Computed values

NbBiLi2O6 in No. 38 / MACE-MPA-0 (machine-learned potential) (remark: without LO-TO splitting) / highest zone-center phonon: 835 cm-1
HgLiNa in No. 187, lattice parameters set to NaAuHg values / DFT-PBE / elastic constant C13: 14.07 GPa / elastic constant C33: 25.93 GPa / elastic constant C44: 6.47 GPa / Poisson's ratio (Hill average): 0.325 / longitudinal speed of sound in a polycrystal: 2.432 km/s / transverse speed of sound in a polycrystal: 1.239 km/s
NiPtGeSi in No. 31 / DFT-r2SCAN / density of states at the Fermi level: 0.259 states/eV per atom
Sn5MgO6 in No. 99 / rSCAN (remark: doubtful: it includes the strain energy of another functional's geometry) / formation energy: -1.61 eV/atom
RuHfCa2O6 in No. 12 / SevenNet-l3i5 (machine-learned potential) / volume: 12.5 Å³/atom
wurtzite cadmium selenide in No. 186, ε_biax = -1.2% in the (0001) plane / bond-order (force field) / energy relative to the unstrained cell: 2.546 meV/atom / mean in-plane stress, positive in tension: -1.279 GPa
Al2GaInO6 in No. 146 / PBE+D3(BJ) / hole mass (harmonic mean over directions): 1.863 m_e
Mo2GaLiO8 in No. 2, under biaxial strain of -3.6% in the (010) plane, other dimensions fixed / r2SCAN+SOC / hole mass (harmonic mean over directions): 4.743 m_e